According to GGA-PBEsol, BaYPt2 [P4/mmm] has a lowest ω_opt(Γ) (< 0 if imaginary) of 55.52 1/cm.
At the GGA-PBEsol level, Nb2Ru [P-3m1] shows a lowest ω_opt(Γ) (< 0 if imaginary) of 167.8 1/cm.
According to GGA-PBEsol, VCr4Al [P4/mmm] has a lowest ω_opt(Γ) (< 0 if imaginary) of 129.9 1/cm.
According to GGA-PBEsol, MgAgCu2 [I4/mmm] has a lowest ω_opt(Γ) (< 0 if imaginary) of 133.9 1/cm.
At the GGA-PBEsol level, Pt2NiSi4 [R-3m] shows a lowest ω_opt(Γ) (< 0 if imaginary) of 45.38 1/cm.
At the GGA-PBEsol level, BaIrAs2 [Cmcm] shows a lowest ω_opt(Γ) (< 0 if imaginary) of 64.73 1/cm.
At the GGA-PBEsol level, Mo4InGeC2 [P-6m2] shows a lowest ω_opt(Γ) (< 0 if imaginary) of 73.66 1/cm.
At the SevenNet-0 (machine-learned potential) level, La3IrAu [Cmcm] shows a lowest ω_opt(Γ) (< 0 if imaginary) of 24.28 1/cm.
At the SevenNet-0+D3(BJ) (machine-learned potential) level, LiMgInO3 [Imm2] shows a lowest ω_opt(Γ) (< 0 if imaginary) of 170.3 1/cm.
At the PET-MAD-S 1.6 (machine-learned potential) level, RuPt2Al4 [R-3m] shows a lowest ω_opt(Γ) (< 0 if imaginary) of 96.33 1/cm.
At the EAM (force field) level, MgAg4Al2 [R-3m] (remark: doubtful: it relaxed to a cell whose proportions differ from the given one's by over 8%) shows a lowest ω_opt(Γ) (< 0 if imaginary) of 74.87 1/cm.
At the GGA-PBEsol level, Pt3S2Se2Te2 [Cm] shows a lowest ω_opt(Γ) (< 0 if imaginary) of 66.76 1/cm.
At the MACE-MPA-0 (machine-learned potential) level, Ni2CuAl [I4/mmm] shows a lowest ω_opt(Γ) (< 0 if imaginary) of 170.3 1/cm.
At the GGA-PBEsol level, IrPtSn4 [P4/mmm] shows a lowest ω_opt(Γ) (< 0 if imaginary) of 84.71 1/cm.
According to MACE-MPA-0 (machine-learned potential), Pb5SSe2Te2 [Imm2] has a lowest ω_opt(Γ) (< 0 if imaginary) of -69.82 1/cm.
According to GGA-PBEsol, BaAg2VS4 [I222] has a lowest ω_opt(Γ) (< 0 if imaginary) of 18.09 1/cm.
According to GGA-PBEsol, Hf4GeSi [I422] has a lowest ω_opt(Γ) (< 0 if imaginary) of 101.1 1/cm.
At the GGA-PBEsol level, Y2AsSb [P63/mmc] shows a lowest ω_opt(Γ) (< 0 if imaginary) of 71.23 1/cm.
According to EAM (force field), Au3Ag8 [C2/m] has a lowest ω_opt(Γ) (< 0 if imaginary) of 46.12 1/cm.
At the GGA-PBEsol level, Ni2InTe [Pbcm] shows a lowest ω_opt(Γ) (< 0 if imaginary) of 71.50 1/cm.
At the GGA-PBEsol level, Rh3Ni [Pmmm] shows a lowest ω_opt(Γ) (< 0 if imaginary) of 132.2 1/cm.
At the GGA-PBEsol level, La2Ni [C2/m] shows a lowest ω_opt(Γ) (< 0 if imaginary) of 48.13 1/cm.
According to GGA-PBEsol, FePd2Au [P4/mmm] has a lowest ω_opt(Γ) (< 0 if imaginary) of 84.95 1/cm.
At the GGA-PBEsol level, Cu2CdSiSSe3 [Cm] shows a lowest ω_opt(Γ) (< 0 if imaginary) of 46.42 1/cm.
At the PET-OMat-S (machine-learned potential) level, YNpSb2 [P4/mmm] shows a lowest ω_opt(Γ) (< 0 if imaginary) of 53.94 1/cm.
At the MACE-MPA-0 (machine-learned potential) level, Ba2NiCu [R3m] shows a lowest ω_opt(Γ) (< 0 if imaginary) of 45.58 1/cm.
At the SevenNet-0 (machine-learned potential) level, Co2AuCuSn4 [P-3m1] shows a lowest ω_opt(Γ) (< 0 if imaginary) of 52.63 1/cm.
At the GGA-PBEsol level, MgYScAl [F-43m] shows a lowest ω_opt(Γ) (< 0 if imaginary) of 184.6 1/cm.
At the GGA-PBEsol level, ScZrTiAl [P4/nmm] shows a lowest ω_opt(Γ) (< 0 if imaginary) of 122.6 1/cm.
According to PET-OMAD-S (machine-learned potential), Pt3SSe3Te2 [Cm] has a lowest ω_opt(Γ) (< 0 if imaginary) of 59.63 1/cm.
At the GGA-PBEsol level, KGeH3 [P21/m] shows a lowest ω_opt(Γ) (< 0 if imaginary) of 63.73 1/cm.
At the r²SCAN level, RhNi4 [I4/mmm] (remark: doubtful) shows a lowest ω_opt(Γ) (< 0 if imaginary) of 117.3 1/cm.